Computed values

Compound, Space group, Case, Functional, Lattice constant a [Å], Lattice parameter b [Å], Unit-cell parameter c [Å], Density ρ [g/cm3], Mean nearest-neighbour distance [Å], Minimum distance from Zn to its nearest neighbors [Å]
Pt3Zn5, No. 25, (001) in-plane biaxial strain of +0.75%, DFT (PBE), 4.576, 5.678, 4.601, 12.67, 2.640, 2.618